{"compound": "MgPt2Al", "space_group": "P4/mmm, No. 123", "system": "+1% [001] uniaxial strain, lateral dimensions fixed", "method": "hybrid DFT (HSE06)", "calculated band gap [eV]": 0.0}
{"compound": "K2VCl3F", "space_group": "Immm, No. 71", "system": "nonmagnetic calculation", "method": "optB88-vdW", "calculated band gap [eV]": 0.0}
{"compound": "NbW2MoS8", "space_group": "P3m1, No. 156", "system": "+2.4% [1-100] uniaxial strain, lateral dimensions fixed", "method": "HSE12", "calculated band gap [eV]": 0.0}
{"compound": "W2Mo2SSe7", "space_group": "P3m1, No. 156", "system": "biaxially strained by +1.5% in the (0001) plane", "method": "HSE06@PBE", "calculated band gap [eV]": 0.8}
{"compound": "TaNbPd6", "space_group": "P-6m2, No. 187", "method": "r2SCAN+rVV10", "calculated band gap [eV]": 0.0}
{"compound": "Mg2SnS4", "space_group": "Cmc21, No. 36", "method": "rSCAN", "calculated band gap [eV]": 1.1, "experiment": "Mg2SnS4 (orthorhombic, Pnma): band gap = 2.05 eV (approximate)"}
{"compound": "Rh4CuAl3", "space_group": "Pmmm, No. 47", "system": "at a pressure of 4.5 GPa", "method": "revTPSS", "calculated band gap [eV]": 0.0}
{"compound": "Sc2Sb", "space_group": "P4/nmm, No. 129", "method": "hybrid DFT (HSE06)", "calculated band gap [eV]": 0.0}
{"compound": "TiGa7", "space_group": "Fm-3m, No. 225", "system": "at the lattice parameters of TiAl7", "method": "DFT (PBEsol)", "calculated band gap [eV]": 0.0}
{"compound": "In3Te4", "space_group": "R-3m, No. 166", "system": "+3% uniaxial strain parallel to [0001]", "method": "rVV10", "calculated band gap [eV]": 0.0}
{"compound": "C3H3BrN2O3", "space_group": "P21/m, No. 11", "system": "biaxially strained by +0.5% in the (100) plane", "method": "rVV10", "calculated band gap [eV]": 2.9}
{"compound": "CuMnO2", "space_group": "P-1", "system": "+2% uniaxial strain along [100]", "method": "TPSSh", "calculated band gap [eV]": 1.6}
{"compound": "TiNi3", "space_group": "I4/mmm", "method": "revTPSS", "calculated band gap [eV]": 0.0}
{"compound": "Ge2Te5", "space_group": "C2/m, No. 12", "method": "B3LYP", "calculated band gap [eV]": 1.1}
{"compound": "PtPdSi2", "space_group": "P21/m, No. 11", "system": "biaxially strained by -2% in the (100) plane", "method": "optB88-vdW", "calculated band gap [eV]": 0.0}
{"compound": "SrSnV2O8", "space_group": "P-3m1", "method": "HSEsol", "remark": "doubtful: the cell's symmetry or starting geometry may have kept it from a lower structure", "calculated band gap [eV]": 4.7}